Calculated properties

Task: estimate the hybrid DFT (HSE06) result for AuVF6 (R-3, #148) (cell parameters taken from AgVF6).
Answer: computed min. direct gap 1.546 eV

Q: What does r²SCAN+rVV10 give for CrCoPt6 (P4mm, #99)?
A: The electronic density of states near the Fermi level (within about 0.4 eV) is 0.990 states/eV per atom and the maximum local spin moment is 3.239 μB.

Q: What does optB88-vdW give for La3Ir7Pd2 (R-3m, #166) (remark: doubtful: it includes the strain energy of another functional's geometry)?
A: The heat of formation is -0.6 eV/atom.

Task: estimate the DFT-LDA result for CaAgAs (P-6m2, #187).
Answer: bulk modulus B 66 GPa

Q: What does DFT (PBEsol) give for MgCd3Hf4N8 (C2, #5) (cell parameters taken from MgZn3Hf4N8) (remark: doubtful)?
A: The hole eff. mass (directional harmonic avg.) is 1.399 mₑ.

Task: estimate the MACE-MPA-0 (machine-learned potential) result for Pt3RhCo6 (P3m1).
Answer: heat of formation 0.0 eV/atom

When ZnTe (phase not stated) is measured, the electron mass is 0.124 m_e (1.5 K, polaron mass).
Task: estimate the HSE12s result for ZnTe (R-3m) (remark: doubtful).
Answer: CBM effective mass 0.20 mₑ

Q: What does HLE17 give for InAl5P2As4 (P3m1)?
A: The CBM effective mass is 0.14 mₑ.

Q: What does DFT (r2SCAN) give for NbAu6Zn (P4/mmm)?
A: The heat of formation is 0.0 eV/atom.

Task: estimate the DFT (PBEsol) result for Zn2SSe (P3m1, #156).
Answer: bulk modulus B 71 GPa

Q: What does HISS give for C6H4N2O4 (P2_1/c, #14)?
A: The computed energy gap is 3.9 eV.

Task: estimate the DFT (PBEsol) result for CrCo7 (P4/mmm, #123) (-3% biaxial strain parallel to (001)) (remark: doubtful).
Answer: strain along the (001) plane normal 3.308 %

Task: estimate the DFT (PBEsol) result for V9Mo4 (R-3m, #166).
Answer: calculated density 7.768 g/cm³, mean nearest-neighbor separation 2.488 angstrom, cell parameter a 4.881 angstrom, length of lattice vector c 26.18 angstrom and d_avg (Mo site to first-shell neighbours) 2.879 angstrom

Q: What does DFT-LDA give for PdPtGe (P6_3mc, #186)?
A: The heat of formation is -0.4 eV/atom.

Task: estimate the SG4 result for Cu2SnS2Te (Imm2, #44) (remark: without LO-TO splitting).
Answer: top zone-centre optical mode 326 cm^-1

Q: What does DFT (PBEsol) give for GaAl5P4As2 (Cm, #8) ((001) in-plane biaxial strain of +2%, no out-of-plane cell relaxation)?
A: The CBM effective mass is 0.21 mₑ.

Task: estimate the optB88-vdW result for Pt3Ir2Co5 (P3m1, #156).
Answer: electronic density of states near the Fermi level (within about 0.2 eV) 1.280 states/eV per atom, spin polarization around the Fermi energy -17.79 % and maximum local spin moment 1.800 μB

Q: What does DFT (PBEsol) give for Sc4SnTe3 (Pm-3m, #221)?
A: The calculated density is 5.779 g/cm³, the mean nearest-neighbor separation is 2.903 angstrom, the cell parameter a is 5.807 angstrom and the mean Sn-site bond distance (CN = 6) is 2.903 angstrom.

Task: estimate the hybrid DFT (HSE06) result for MoRh2 (I4/mmm, #139).
Answer: lowest zone-center optical phonon frequency (negative if imaginary) 139.2 cm^-1

Task: estimate the r²SCAN+D3(BJ) result for Ga7AlTeSe7 (P3m1, #156) (uniaxial strain ε = -1% along [1-100]).
Answer: E_strain 0.780 meV per atom and uniaxial stress (tension positive) -0.945 GPa

Q: What does DFT (r2SCAN) give for Nb8Mo6FeNi (Fmmm) (at 3 GPa)?
A: The electronic density of states near the Fermi level (within about 0.4 eV) is 0.732 states/eV per atom.

Q: What does r²SCAN+D3(BJ) give for CaAg2Se2 (P-3m1, #164)?
A: The computed energy gap is 1.0 eV.

Q: What does HSE06+BSE give for NaLuO2 (I4_1/amd, #141) (cell parameters taken from NaTbO2)?
A: The real part of the complex refractive index at 589 nm with excitonic effects is 2.011.

Task: estimate the GFN1-xTB (tight binding) result for Ti4AlN3 MAX phase (+1.2% biaxial strain parallel to (0001)).
Answer: E_strain 3.375 meV per atom and average of the two in-plane principal stresses (tension taken as positive) 4.183 GPa